Calculated properties

optPBE-vdW predicts that monoclinic TlHF<sub>2</sub> [C2/m] has an electron effective mass m* of 0.58 m_0.